{"formula": "a free-standing (001) film of 4 cation layers cut from polar orthorhombic (Pca21) ZrO2", "case": "polar axis c, with 1 × (F⁻ added on the positive face and O replaced by F on the negative face) per 27 Å² cell", "xc": "one-shot HSE06 on r2SCAN+rVV10 orbitals and geometries", "remark": "not checked against measurements; the k-mesh can miss a band edge", "ionization energy (IE) of the surface toward which the polarization points [eV]": 7.00, "IE of the P⁻ face [eV]": 8.13, "χ (P⁺ surface) [eV]": 2.24, "electron affinity of the negative polar surface [eV]": 3.36, "calculated bandgap energy (counting any surface states) [eV]": 4.77}